Within r2SCAN+rVV10, a loss peak (mostly the Si-H stretch of SiH bonded to three Si) in the infrared difference spectrum (after less before, reacting groups only, field normal to the surface, 20 cm-1 line width) of the step H* + H* → H2(g) (at two bonded surface atoms (Si-H and Si-H)) on H/Si(110) (lateral cell size 1.3 nm²) (remark: not checked against measurements; this method's intensities are noisy on Si and Ge, and weak ones by twofold or more; the product may have lower forms) is found to have an I_IR lost per cell (one line of equal height) of 21 km/mol.